Simulation summary

Formula & Space group & System & Theory & Result \\
\hline
IF$_3$ (iodine(III) fluoride) & Cmcm, no. 63 & - & r2SCAN+rVV10 & enthalpy of formation -1.45 eV per atom \\
Mo2BC & Cmcm & compare: mixture & RPBE against the same mixture & RPBE reaction energy for formation from the competing phases 49 meV/atom \\
lanthanum technetium gallium carbide (LaTc$_2$Ga$_2$C) & P4/mmm, no. 123 & - & r²SCAN & net magnetization 0.00 μB/atom \\
mercury tin bromide (Hg$_2$SnBr$_6$) & C2/m, no. 12 & - & r2SCAN+rVV10 & calculated density 5.77 g/cm^3; signed distance to the hull of all other phases (positive above) 51 meV/atom; cohesion energy 2.13 eV per atom \\
radium lanthanum silver chloride (RaLaAgCl$_6$) & P$\bar{6}$, no. 174 & - & r2SCAN+rVV10 & lowest optical phonon frequency 14 cm^-1; highest vibrational frequency 233 cm^-1 \\
CaCdPCl & P$\bar{3}$m1, no. 164 & - & r2SCAN+rVV10 & net magnetization 0.00 μB/atom \\
LiI·H$_2$O & Pmma, no. 51 & - & r2SCAN+rVV10 & highest Γ-point phonon frequency without LO–TO splitting 3527 cm^-1; dS/dΩ of the strongest Raman line within 120–400 cm⁻¹ 26.7 10⁻⁹ per cm and steradian; combined scattering efficiency of all Raman peaks from 120 to 400 cm⁻¹ (longitudinal optical phonons omitted) 55.7 10⁻⁹ per cm and steradian; peak area of the strongest Raman mode in the 120–400 cm⁻¹ region normalized to the area of the entire spectrum 4 % \\
Cd$_4$N$_2$Te & R3, no. 146 & - & r²SCAN & average volume per atom 28.4 A^3/atom \\
KNbCl$_6$ (potassium hexachloroniobate(V)) & F$\bar{4}$3m, no. 216 & temperature: 600, doping: 21 & r²SCAN & conductivity effective mass m*$_c$ at 600 K for an electron concentration of 10²¹ cm⁻³ 2.87 m0; n-type Fermi surface complexity factor N$_v$*K* (10²¹ cm⁻³, 600 K) 1.9; doping-optimised n-type power factor along the most favourable axis at 600 K for a 10 fs scattering time 34.8 μW/(cm K²); hole transport effective mass at 600 K and a carrier density of 10²¹ cm⁻³ 2.41 m0; N$_v$*K* at 600 K for a hole density of 10²¹ cm⁻³ 2.6; best-axis power factor S²σ at optimal hole doping at 600 K for a relaxation time of 10 fs 44.1 μW/(cm K²) \\
L21 ScAu$_2$Al & - & - & r²SCAN & calculated density 11.01 g/cm^3; signed distance to the hull of all other phases (positive above) 30 meV/atom; cohesion energy 4.35 eV per atom; D(E$_F$) 0.44 per eV per atom \\
calcium rhodium phosphide (Ca$_2$Rh$_3$P) & R$\bar{3}$m, no. 166 & - & r²SCAN & calculated density 6.96 g/cm^3; cohesion energy 4.77 eV per atom; D(E$_F$) 0.48 per eV per atom \\
lithium niobate-type magnesium metatitanate & - & - & GGA-PBEsol & minimum principal piezoelectric strain coefficient for a field along the polar axis -0.7 pC/N; maximum thickness-shear electromechanical coupling coefficient k² 27.4 %; maximum e$_{31}$,f 2.37 C m⁻²; maximum energy harvesting figure of merit e$_{31}$,f²/ε 21.3 GPa \\
NaGeNS & Pmn2$_1$, no. 31 & - & an independent-particle absorption spectrum (r2SCAN+rVV10, shifted to HSE06's gap) & Δn(589 nm) 0.207; index of refraction at 589 nm 2.20; theoretical offset of the absorption edge above E$_g$ 0.21 eV \\
strontium lead sulfide (SrPbS$_2$) & P4/mmm, no. 123 & - & vdW-DF-cx & enthalpy of formation -1.45 eV per atom \\
thallium bismuth oxide (TlBiO$_2$) & R$\bar{3}$m, no. 166 & - & r²SCAN & calculated density 10.14 g/cm^3; cohesion energy 3.42 eV per atom; D(E$_F$) 0.004 per eV per atom \\
zirconium ruthenium carbide (ZrRu$_3$C) & Pm$\bar{3}$m, no. 221 & - & r²SCAN & r2SCAN square-wire resistivity ρ (w = 8 nm, T = 300 K) 36.9 μΩ-cm \\
yttrium cobalt aluminum silicide (YCoAlSi) & Cmcm, no. 63 & wavelength: 633, thickness: 10 & PBEsol, from the optical spectrum & intraband plasma frequency 4.49 eV \\
potassium lithium beryllium fluoride (KLiBe$_2$F$_6$) & P1, no. 1 & - & r2SCAN+rVV10 & lowest optical phonon frequency at Γ 55 cm^-1; maximum phonon frequency ω$_{max}$ at Γ (with NAC) 1023 cm^-1 \\
Na-Sr-Hg compound Na$_2$Sr$_2$Hg & P4/mmm, no. 123 & - & r²SCAN & calculated density 3.66 g/cm^3; signed distance to the hull of all other phases (positive above) 17 meV/atom; cohesion energy 1.47 eV per atom; D(E$_F$) 0.45 per eV per atom \\
strontium cadmium zinc oxide (SrCdZnO$_3$) & Cc, no. 9 & - & DD-r2SCANH with spin-orbit coupling & DD-r2SCANH minimum direct gap minus fundamental gap 0.00 eV \\
thallium mercury fluoride (TlHgF$_2$) & C2/m, no. 12 & - & rev-vdW-DF2 & average volume per atom 21.4 A^3/atom \\
calcium tantalum nitride (CaTaN$_2$) & R$\bar{3}$m, no. 166 & - & GGA-PBEsol & square-wire resistivity ρ (w = 8 nm, T = 300 K) 44.5 μΩ-cm \\
PbGa2S4 & Cccm & - & r²SCAN & net magnetization 0.00 μB/atom \\
Li15Cu8Al6 & R-3m & - & r²SCAN & net magnetization 0.00 μB/atom \\